Simulation summary

Q: What does HISS give for the (100) surface of MnFe$_3$PtNi$_3$ in Imm2 (8.9 Å film)?
A: The density of states within about 0.2 eV of the Fermi level is 0.206 states/eV per atom, the spin polarisation near the Fermi level is 3.96 % and the largest spin moment on one atom is 4.468 μB.

Task: estimate the GGA-PBEsol result for the (001) surface of PtCu$_4$ in I4/m (7.4 Å film).
Answer: density of states within about 0.2 eV of the Fermi level 0.354 states/eV per atom

Q: What does r²SCAN give for Nb3CrAl2C2 in P3m1?
A: The density of states within about 0.2 eV of the Fermi level is 0.393 states/eV per atom, the shear modulus (Hill average) is 120.9 GPa, the Young's modulus (Hill average) is 298.0 GPa, the elastic constant C11 is 331.9 GPa, the elastic constant C12 is 103.4 GPa and the elastic constant C13 is 124.0 GPa.

Task: estimate the HSE result for the (100) surface of HfZrTi$_2$As$_2$ in I4mm (5.6 Å film).
Answer: density of states within about 0.2 eV of the Fermi level 0.751 states/eV per atom

Q: What does r²SCAN give for a slab model of the (10$\bar{1}$0) surface of WCr$_2$ (about 8 Å thick, with V for the outermost Cr)?
A: The density of states within about 0.2 eV of the Fermi level is 1.083 states/eV per atom.

Q: What does SCAN+rVV10 give for the (110) surface of MoPt$_8$ in I4/mmm (11.8 Å film)?
A: The density of states within about 0.2 eV of the Fermi level is 0.978 states/eV per atom.

Q: What does GGA-PBEsol give for the (110) surface of RuRh2NiAl4 in P4mm (8.4 Å film)?
A: The density of states within about 0.2 eV of the Fermi level is 0.459 states/eV per atom.

Task: estimate the r2SCAN+rVV10 result for the (110) surface of VWGe$_4$ in P4/mmm (9.3 Å film).
Answer: density of states within about 0.2 eV of the Fermi level 0.569 states/eV per atom, spin polarisation near the Fermi level 6.69 % and largest spin moment on one atom 2.369 μB